{"formula": "NiGaS₂Br₂", "sg": "Pmm2", "xc": "hybrid DFT (HSE06)", "remark": "doubtful", "net magnetic moment [μB per atom]": 0.03}
{"formula": "FeGeNi₄O₈", "sg": "F4̄3m", "xc": "DFT (PBEsol)", "remark": "not the ground state", "net magnetic moment [μB per atom]": 0.86}
{"formula": "rutile VO2", "sg": "P42/mnm", "case": "(001) surface, 7.1 Å film", "xc": "DFT (PBE)", "net magnetic moment [μB per atom]": 0.20}
{"formula": "CrSi (112̄0)", "sg": "P6₃/mmc", "case": "slab thickness = 4.2 Å", "xc": "DFT (LDA)", "net magnetic moment [μB per atom]": 1.03}
{"formula": "Ti₃In", "case": "(0001) surface slab, around 7 angstroms thick, outermost indium swapped out for hafnium", "xc": "DFT (PBEsol)", "net magnetic moment [μB per atom]": 0.41}
{"formula": "TiVO₄", "sg": "Cmmm", "xc": "PW91", "net magnetic moment [μB per atom]": 0.17}
{"formula": "Ru₂PtNi (112̄0)", "sg": "P3m1", "case": "slab thickness = 4.0 Å", "xc": "DFT (PBEsol)", "net magnetic moment [μB per atom]": 0.16}
{"formula": "CrMnTe₂ (101̄0)", "sg": "P3̄m1", "case": "slab thickness = 14.2 Å", "xc": "DFT (PBEsol)", "net magnetic moment [μB per atom]": 1.83}